Crystal	Case	Functional	Remark	Result
a-GaZnO (Ga:Zn = 1:5)	O atom (bonded to 1 Ga and 3 Zn; 2.64 Å from the defect) at an O vacancy (charge +2; the missing O was bonded to 4 Zn; nearest metals Zn at 2.1 Å, Zn at 2.4 Å, Zn at 2.5 Å, Zn at 2.5 Å and Zn at 3.0 Å)	LAK on r²SCAN geometries	such values missed their lab check; a learned potential made the glass	¹⁷O quadrupole coupling constant (C_Q) -0.56 MHz
a-GaZnO (Ga:Zn = 2:1)	O atom (bonded to 2 Ga and 1 Zn; 3.32 Å from the defect) at an O vacancy holding two H (charge +2; as one H on metal and a hydroxyl; the missing O was bonded to 2 Ga and 2 Zn; nearest metals Ga at 1.7 Å, Ga at 2.3 Å, Zn at 2.4 Å, Zn at 2.5 Å and Ga at 3.5 Å)	r2SCAN	such values missed their lab check; a learned potential made the glass	¹⁷O quadrupole coupling constant (C_Q) 5.65 MHz; η (EFG) 0.57
am-Ga₂O₃	O atom (bonded to 3 Ga; 3.68 Å from the defect) at an O vacancy holding one H (charge -1; as H on metal; the missing O was bonded to 3 Ga; nearest metals Ga at 2.0 Å, Ga at 2.0 Å, Ga at 2.6 Å, Ga at 2.7 Å and Ga at 3.0 Å)	HSE06 on r²SCAN geometries	such values missed their lab check; a learned potential made the glass; metals trap two of the electrons	¹⁷O quadrupole coupling constant (C_Q) 5.67 MHz
a-InZnO (In:Zn = 1:2)	O atom (bonded to 2 In and 2 Zn; 2.42 Å from the defect) at an O vacancy holding one H (charge -1; as H on metal; the missing O was bonded to 4 Zn; nearest metals Zn at 1.7 Å, Zn at 1.7 Å, Zn at 1.9 Å, Zn at 2.3 Å and Zn at 3.2 Å)	LAK on r²SCAN geometries	such values missed their lab check; a learned potential made the glass; it may ionize in a larger cell; metals trap two of the electrons, and in HSE06 such forms are almost never as stable as charge +1	¹⁷O quadrupole coupling constant (C_Q) 2.43 MHz
amorphous InGaZnO_x (In/Ga/Zn molar ratio 2/3/1)	O atom (bonded to 3 Ga; 3.64 Å from the defect) at interstitial H (charge -1; as a hydroxyl; nearest metals Zn at 2.3 Å, Zn at 2.4 Å, In at 2.6 Å, Ga at 2.6 Å and Ga at 2.7 Å)	r2SCAN	such values missed their lab check; a learned potential made the glass; metals trap two of the electrons, and in HSE06 such forms are almost never as stable as charge +1; includes a lasting rearrangement of the glass	¹⁷O quadrupole coupling constant (C_Q) 5.05 MHz; η (EFG) 0.29
amorphous InGaZnO_x (In/Ga/Zn molar ratio 1/4/1)	O atom (bonded to 1 In and 2 Ga; 2.53 Å from the defect) at an O vacancy (charge +2; the missing O was bonded to 2 Ga and 1 Zn; nearest metals Ga at 1.6 Å, Ga at 2.4 Å, Zn at 2.7 Å, Ga at 3.0 Å and Ga at 3.5 Å)	LAK on r²SCAN geometries	such values missed their lab check; a learned potential made the glass; includes a lasting rearrangement of the glass	¹⁷O quadrupole coupling constant (C_Q) 3.70 MHz
amorphous In-Zn oxide (In:Zn = 1:1)	O atom (bonded to 3 In and 1 Zn at 2.05 to 2.22 Å), defect-free, quenched sample 6	HSE06 on r²SCAN geometries	such values missed their lab check; a learned potential made the glass; the sign means little, as η is near 1	¹⁷O quadrupole coupling constant (C_Q) -3.25 MHz
a-InZnO (In:Zn = 2:1)	O atom (bonded to 4 In at 2.11 to 2.25 Å), quenched structure 3, no defects	r2SCAN	such values missed their lab check; a learned potential made the glass	¹⁷O quadrupole coupling constant (C_Q) -1.93 MHz; η (EFG) 0.79
a-GaZnO (Ga:Zn = 1:2)	O atom (bonded to 2 Ga and 2 Zn at 1.94 to 2.05 Å), quenched structure 5, no defects	HSE06 on r²SCAN geometries	such values missed their lab check; a learned potential made the glass	¹⁷O quadrupole coupling constant (C_Q) 3.14 MHz
amorphous In-Ga oxide (In:Ga = 1:1)	O atom (bonded to 4 In; 3.12 Å from the defect) at an O vacancy with one H 3.2 Å away (charge -1; as H on metal; the missing O was bonded to 1 In and 2 Ga; the metals nearest to the vacant site are In at 1.7 Å, Ga at 1.7 Å, Ga at 2.2 Å, Ga at 2.6 Å and Ga at 3.5 Å)	HSE06 on r²SCAN geometries	such values missed their lab check; a learned potential made the glass; metals trap two of the electrons, and in HSE06 such forms are almost never as stable as charge +1; includes a lasting rearrangement of the glass; the sign means little, as η is near 1	¹⁷O quadrupole coupling constant (C_Q) 1.24 MHz
a-InGaO (In:Ga = 2:1)	O atom (bonded to 1 In and 2 Ga; 2.95 Å from the defect) at interstitial H (charge +1; as a hydroxyl; nearest metals Ga at 2.3 Å, In at 2.4 Å, Ga at 2.6 Å, In at 3.0 Å and In at 3.4 Å)	HSE06 on r²SCAN geometries	such values missed their lab check; a learned potential made the glass	¹⁷O quadrupole coupling constant (C_Q) 5.76 MHz
amorphous In-Ga oxide (In:Ga = 1:2)	O atom (bonded to 2 In and 1 Ga; 3.79 Å from the defect) at an O vacancy (charge +2; the missing O was bonded to 3 In and 1 Ga; nearest metals Ga at 2.3 Å, In at 2.3 Å, In at 2.4 Å, In at 2.7 Å and Ga at 2.9 Å)	HSE06 on r²SCAN geometries	such values missed their lab check; a learned potential made the glass	¹⁷O quadrupole coupling constant (C_Q) 5.04 MHz
amorphous InGaZnO_x (In/Ga/Zn molar ratio 3/2/1)	O atom (bonded to 1 In and 2 Ga; 3.94 Å from the defect) at interstitial H (charge -1; as H on metal; nearest metals Ga at 1.5 Å, In at 2.3 Å, Ga at 3.4 Å, Ga at 3.7 Å and Zn at 3.8 Å)	HSE06 on r²SCAN geometries	such values missed their lab check; a learned potential made the glass; usually not the lowest form at this charge; includes a lasting rearrangement of the glass	¹⁷O quadrupole coupling constant (C_Q) 4.92 MHz
amorphous InGaZnO_x (In/Ga/Zn molar ratio 1/1/2)	O atom (bonded to 1 Ga and 2 Zn at 1.80 to 1.93 Å), quenched structure 7, no defects	r2SCAN	such values missed their lab check; a learned potential made the glass	¹⁷O quadrupole coupling constant (C_Q) -4.45 MHz; η (EFG) 0.74
a-GaZnO (Ga:Zn = 1:1)	O atom (bonded to 1 Ga and 3 Zn at 1.86 to 2.25 Å), quenched structure 7, no defects	r2SCAN	such values missed their lab check; a learned potential made the glass	¹⁷O quadrupole coupling constant (C_Q) 2.31 MHz; η (EFG) 0.53
amorphous InGaZnO_x (In/Ga/Zn molar ratio 2/1/1)	O atom (bonded to 4 In; 3.47 Å from the defect) at two interstitial H from a split H2 (charge 0; as one H on metal and a hydroxyl; the metals nearest to either H are In at 1.7 Å, Zn at 2.5 Å, Ga at 2.6 Å, In at 2.6 Å and Ga at 3.0 Å)	r2SCAN	such values missed their lab check; a learned potential made the glass; the structure isn't a minimum in HSE06; the sign means little, as η is near 1	¹⁷O quadrupole coupling constant (C_Q) 2.51 MHz; η (EFG) 0.98